* ordered Ba$_{0.5}$Sr$_{0.5}$In$_3$ in Fm$\bar{3}$m: r2SCAN density 6.402 g/cm³, mean distance to the nearest neighbour 3.473 Å, lattice constant a 9.824 Å, mean distance from the In site to its 12 nearest neighbours 3.473 Å
* LaLuAl$_2$O$_6$ in P$\bar{3}$m1: HSE03 (remark: doubtful) computed smallest direct gap 4.336 eV
* OsSi in P63/mmc, started as wurtzite: PET-OMAD-S (machine-learned potential) energy of formation 0.5 eV per atom [measured: OsSi (P213): formation enthalpy -65.2 kJ/mol, or -0.338 eV/atom (298 K)]
* MgPb3 in Pm-3m: TPSS (remark: doubtful) density of states within about 0.2 eV of the Fermi level 0.426 states/eV per atom, mean Fermi velocity 6.975 10⁵ m/s
* Zr2Ti3N5 in R-3m, +1% biaxial strain in the (0001) plane, other dimensions held: AM05 computed band gap 0.0 eV
* Ga$_5$AlSb$_6$ in P3m1: PBEsol density 5.362 g/cm³, mean distance to the nearest neighbour 2.644 Å, lattice constant a 4.308 Å, lattice constant c 21.31 Å, mean distance from the Sb site to its 4 nearest neighbours 2.647 Å
* Fe2P-type barium chloride, -1.5% uniaxial strain along [11-20]: HSE06@PBE computed band gap 5.8 eV
* LiOH (lithium hydroxide) in R3m, -3% uniaxial strain along [0001]: r2SCAN lowest optical phonon at the zone centre (negative if imaginary) 369.9 cm⁻¹, mean electronic relative permittivity 2.433